Computed values

crystal  space group  system  method  remark  E$_{form}$ [eV/atom]
Cu$_{2}$Cd$_{0.75}$Mn$_{0.25}$SiS$_{4}$  Pmn2$_{1}$, no. 31  disordered solid solution  r2SCAN meta-GGA  -  -0.7
Ti$_{2}$AsTe$_{2}$  R$\bar{3}$m, no. 166  -  r2SCAN+rVV10  -  -0.9
GaAlS$_{3}$  Cmc2$_{1}$, no. 36  -  r2SCAN+rVV10  -  -1.0
Zr$_{0.486}$Po$_{0.514}$O$_{2}$  Fm$\bar{3}$m, no. 225  disordered solid solution  r2SCAN meta-GGA  The cell didn't keep the structure that is given, since its atoms moved up to 0.9 Å from their sites, so its values are those of a distorted form  -2.3